First-principles data

With EAM (force field), we obtain for Ta₃Co₂Cu (space group P-3m1) a lowest optical-branch frequency at the BZ center (negative for an imaginary mode) of 53.42 cm-1.